Simulation summary

[rev-vdW-DF2] hydroxylated α-Al2O3(0001) surface with 15.3 bridging OH groups per nm², ordered monolayer of the silanetriol C2H8O3Si (O-H* + R-Si(OH)3 → O-Si(OH)2R* + H2O, R = ethyl), 5.11 molecules per nm², 1 per cell (remark: not checked against measurements; the silanes aren't cross-linked): reaction energy per molecule relative to the uncoated surface and gas-phase molecules (negative = favorable) = -0.09 eV, area-normalized reaction energy with respect to the uncoated substrate and the vapor (negative values favorable) = -0.5 eV/nm²
[r²SCAN on r²SCAN+rVV10 geometries] (100)-oriented Si0.5Ge0.5 in the 2×1 dimer reconstruction with one chemisorbed H at every dimer atom, O atom (in C2H2F3O2; bonded to H and C) of reacted CF3COOH (turned into C2H2F3O2 (with H from the slab, on Si)), coverage 0.82 per nm² (remark: one random arrangement of the alloy; other products may be lower): Bader charge on O in the ground state = -1.19 e, final-state Bader charge of O, including the core-hole charge = -0.85 e, adsorbate Bader electron gain in the core-hole state (overstates charge transfer) = 0.14